Within r2SCAN+rVV10, Ta3Te5 in P21/m is found to have a formation energy of -0.36 eV atom⁻¹.

Within r2SCAN+rVV10, ZrOSe in Pnma is found to have a formation energy of -2.65 eV atom⁻¹.